DFT results

HoTmAg2Te4 (space group Cmm2) by r²SCAN+rVV10 => c-axis electron effective mass 0.31 mₑ, b-axis electron effective mass 0.65 mₑ, effective electron mass in the a direction 1.3 mₑ
Sc6Ru2Bi (space group Immm) by DFT (r2SCAN) => real permittivity ε′ at 633 nm 2.5, imaginary permittivity ε″ at 633 nm 19
Ba2Au6AlSi (space group Immm) by DFT (r2SCAN) => electronic DOS at the Fermi energy 0.30 per eV per atom
ScCoC (space group P42/mmc) by DFT (r2SCAN) => d ln μ/d ln V of the magnetic moment μ 1.70, bulk modulus −V(∂P/∂V) 146 GPa
BaCaCuSb2 (space group Cmc21) by r²SCAN+rVV10 => Ba 5d partial density of states at the Fermi level per eV per Ba atom 0.35, Ca 3d partial density of states at the Fermi level per eV per Ca atom 0.20, Cu 3d partial density of states at the Fermi level per eV per Cu atom 0.34, Sb 5s partial density of states at the Fermi level per eV per Sb atom 0.012, Sb 5p partial density of states at the Fermi level per eV per Sb atom 0.82
CrSiS3 (space group R-3) by r²SCAN+rVV10 shifted to the HSE06 gap => long-wavelength refractive index 2.72, optical permittivity ε_opt 7.38, real part of the complex refractive index at 589 nm 2.99, double refraction at long wavelengths 0.294, optical birefringence at 589 nm 0.395, energy at which direct absorption first reaches 1 per micrometre 2.53 eV
Hf2RhCu (space group P4/mmm) by DFT (r2SCAN) => elastic constant C11 235 GPa, elastic constant C12 116 GPa, elastic constant C13 141 GPa, elastic constant C33 218 GPa, elastic constant C44 61.6 GPa, elastic constant C66 29.0 GPa
SrYbH2Cl2 (space group P4mm) by DFT (r2SCAN) => per-atom electron population of the occupied Cl(3p) states 5.5, Cl 3p-band center vs. VBM (occupied states) -6.41 eV
Y4SbSe3 (space group I4/mmm) by r²SCAN+rVV10 => minimum Y–Se interatomic distance 2.87 Å, minimum Y–Sb interatomic distance 2.93 Å
6H-perovskite Ba3BiRu2O9 by DFT (r2SCAN) => hole mass 22° off [10−1] 7.1 mₑ, hole mass 24° off [101] 15 mₑ, effective hole mass parallel to b 22 mₑ
Na5AcBr8 (space group I-4) by r²SCAN+rVV10 => E above hull 51 meV per atom, cohesive energy 3.44 eV per atom, mass per unit volume 4.20 g/cm3, SOC-corrected formation energy -1.914 eV per atom
NbNi4In (space group Cmcm) by DFT (r2SCAN) => average net Bader charge per Nb atom 1.27 e, average net Bader charge per Ni atom -0.43 e, average net Bader charge per In atom 0.45 e
BaCu2As2 (space group P4/mmm) by DFT (r2SCAN) => average net Bader charge per Ba atom 1.30 e, average net Bader charge per Cu atom 0.17 e, average net Bader charge per As atom -0.82 e
K3HCl2 (space group Immm) by r²SCAN+rVV10 => E above hull 16 meV per atom, cohesive energy 2.90 eV per atom, mass per unit volume 1.86 g/cm3
CdScInCl6 (space group P312) by r²SCAN+rVV10 shifted to the HSE06 gap => index of refraction at 589 nm for light polarized perpendicular to the c-axis 1.95, n_c(589 nm) 1.96
Ti2Ir5Ge (space group Pbam) by DFT (r2SCAN) => per-atom electron population of the occupied Ti(3d) states 2.8, centroid of the occupied Ti 3d PDOS (E_F = 0) -3.33 eV, per-atom electron population of the occupied Ir(5d) states 8.0, centroid of the occupied Ir 5d PDOS (E_F = 0) -3.67 eV, per-atom electron population of the occupied Ge(4s) states 1.4, centroid of the occupied Ge 4s PDOS (E_F = 0) -10.46 eV
Cs2RbSmF6 (space group P21/c) by DFT (r2SCAN) => electron effective mass 0.50 mₑ
C10H9Mo2N3O8 (space group P-1) by r²SCAN+rVV10 => band-gap shift per unit pressure -159 meV/GPa, computed ∂E_g/∂(ln V) 3.06 eV, bulk modulus −V(∂P/∂V) 19.3 GPa
La6NiIr3 (space group P21/m) by DFT (r2SCAN) => density of states at the Fermi level with spin-orbit coupling 0.67 per eV per atom, cohesive energy with SOC 5.26 eV per atom
C12H8N4S (space group C2/c) by r²SCAN+rVV10 => energy separation between the two highest valence bands 0.00 eV
SrRh2Ga9 (space group P6/mmm) by DFT (r2SCAN) => average net Bader charge per Sr atom 1.41 e, average net Bader charge per Rh atom -1.11 e, average net Bader charge per Ga atom 0.09 e
La3AsO3 (space group C2/m) by DFT (r2SCAN) => As-site V_zz 2.82 ×10²¹ V/m², asymmetry parameter of the electric field gradient at As 0.50, abs(C_Q) for As 21.2 MHz, maximum arsenic nuclear quadrupole resonance (NQR) frequency 11.0 MHz
Mg4Ag3Au (space group R-3m) by DFT (r2SCAN) => lightness (L*) 92, CIE 1976 a* coordinate -4, b* value -3, metric chroma C*_ab 5
vanadium oxytrifluoride (VOF3) (space group P21/c) by r²SCAN+rVV10 => mean Bader atomic volume of vanadium 6.5 Å³, mean Bader atomic volume of oxygen 15.8 Å³, mean Bader atomic volume of fluorine 13.7 Å³
ScRhPd2 (space group P4/mmm) by DFT (r2SCAN) => average net Bader charge per Sc atom 1.64 e, average net Bader charge per Rh atom -0.55 e, average net Bader charge per Pd atom -0.54 e
RbKHgBr4 (space group P21/m) by r²SCAN+rVV10 => effective hole mass parallel to b 0.42 mₑ, m_h* along [10−1] 24 mₑ, hole mass 12° off [101] 37 mₑ
Ti4VFe3 (space group P4/mmm) by DFT (r2SCAN) => d ln μ/d ln V of the magnetic moment μ 2.71, bulk modulus −V(∂P/∂V) 171 GPa
Co4NiRh2Pt2 (space group C2/m) by DFT (r2SCAN) => electronic DOS at the Fermi energy 0.74 per eV per atom
Mg2Nb2Ir3 (space group R-3m) by DFT (r2SCAN) => average net Bader charge per Mg atom 1.55 e, average net Bader charge per Nb atom 1.44 e, average net Bader charge per Ir atom -1.99 e
Sc4Ni3C5 (space group C2/m) by DFT (r2SCAN) => cell volume per atom 12.5 Å³ per atom
NiPd9Zn2 (space group P4/mmm) by r²SCAN with spin–orbit coupling => m_L(Ni) with spins along the c direction 0.072 μ_B, m_L(Ni) with spins along the a direction 0.096 μ_B
HfCoBC (space group P4/nmm) by DFT (r2SCAN) => interband contribution to ε_2 at 3 eV 12, interband contribution to ε_2 at 5 eV 9.5